First-principles data

compound, symmetry, functional, bulk modulus [GPa]
monoclinic Bi₃SbSi₂Zn₂, C2, DFT-PBEsol, 48
orthorhombic NiPtSi₂, Pmc2₁, DFT-PBEsol, 191
TiWS2Se2, P-3m1, r2SCAN+D3(BJ), 52
orthorhombic ordered CuGaSe₀.₅Te₁.₅, Amm2, PET-MAD-S 1.6 (machine-learned potential), 53